Simulation summary

La2MgBi5 in Cmmm / r²SCAN+rVV10 / ρ 9.30 g/cc
CaPd4ZnSn2 in R-3m / DFT (r2SCAN) / product of resistivity and electron mean free path along the least favourable axis 14.6 ×10⁻¹⁶ Ω m²
RbCuICl6 in C2 / r²SCAN+rVV10 shifted to the HSE06 gap / threshold energy for direct absorption of 1 per micrometer 2.80 eV / theoretical E_onset − Eg 0.05 eV / threshold energy for direct absorption of 10 per micrometer 4.18 eV / direct-transition absorption coefficient α(589 nm) 0.00 per μm / ideal solar cell efficiency η (thickness L = 0.5 μm, direct absorption) 4.3 %
C10H13Cl3S2Se in P-1 / r²SCAN+rVV10 / me* at 7° from the (010) plane normal 15 m_e / electron effective mass along an axis tilted 23 degrees from [10−1] 41 m_e
Ca3Pt3Ga8 in Immm / DFT (r2SCAN) / product of resistivity and electron mean free path along the least favourable axis 27.8 ×10⁻¹⁶ Ω m²
Cs2HgBr4 in P2_1/c / r²SCAN+rVV10 / avg. Bader vol. (Cs) 39.6 Å^3 / avg. Bader vol. (Hg) 25.6 Å^3 / avg. Bader vol. (Br) 42.0 Å^3
Li2Sb(CO3)(PO4) in P2_1/m / DFT (r2SCAN) / EFG tensor eigenvalue Vzz for Li -0.114 ×10²¹ V/m² / quadrupole asymmetry parameter for lithium 0.96 / absolute value of eQV_zz/h at the lithium nucleus 0.111 MHz / highest nuclear quadrupole resonance frequency of lithium 0.063 MHz / EFG tensor eigenvalue Vzz for Sb -28.2 ×10²¹ V/m² / quadrupole asymmetry parameter for antimony 0.17
SrNiCu in P-6m2 / DFT (r2SCAN) / imaginary part of the interband dielectric function at 3 eV 11 / imaginary part of the interband dielectric function at 5 eV 3.3
C8H16N2O12Se2V2 in P-1 / r²SCAN+rVV10 / number of 2p electrons per nitrogen atom in filled states 2.5 / band center ε_2p − E_VBM of occupied N states -7.86 eV / number of 1s electrons per hydrogen atom in filled states 0.6 / band center ε_1s − E_VBM of occupied H states -6.54 eV / number of 3d electrons per vanadium atom in filled states 3.0 / band center ε_3d − E_VBM of occupied V states -3.39 eV
SrLaGa2 in P2_1/m / DFT (r2SCAN) / Sr 4d partial density of states at the Fermi level per eV per Sr atom 0.33 / La 5d partial density of states at the Fermi level per eV per La atom 0.45 / La 4f partial density of states at the Fermi level per eV per La atom 0.058 / Ga 4s partial density of states at the Fermi level per eV per Ga atom 0.016 / Ga 4p partial density of states at the Fermi level per eV per Ga atom 0.47
Sr2CoSbO6 in I4/mmm / r²SCAN+U / effective mass of electrons in the (001) plane 17 m_e / effective electron mass in the c direction 5.0 m_e
C14H14F3NO2 in P-1 / r²SCAN+rVV10 / nearest-neighbour bond length d(H–O) 0.99 Å / nearest-neighbour bond length d(C–H) 1.08 Å / nearest-neighbour bond length d(C–O) 1.23 Å / nearest-neighbour bond length d(C–F) 1.34 Å / nearest-neighbour bond length d(C–N) 1.35 Å / closest C–C contact distance 1.39 Å
Fe2RhPd3 in Cmmm / DFT (r2SCAN) / reflectivity for light of wavelength 450 nm 64 % / reflectivity for light of wavelength 550 nm 66 % / reflectivity for light of wavelength 633 nm 66 % / reflectivity for light of wavelength 650 nm 67 %
Ra3SrCa2Mo2O12 in P-4m2 / DFT (r2SCAN) / theoretical SOC-corrected band gap 2.49 eV
RbNaZnS2 in C2/c / r²SCAN+rVV10 / atomic volume 24.9 A^3/atom
SrLaPt in P4/mmm / DFT (r2SCAN) / reflectivity for light of wavelength 450 nm 31 % / reflectivity for light of wavelength 550 nm 64 % / reflectivity for light of wavelength 633 nm 61 % / reflectivity for light of wavelength 650 nm 60 %